{"formula": "Ti5CuAs3", "sg": "P63/mcm", "xc": "r2SCAN", "volume [Å³/atom]": 15}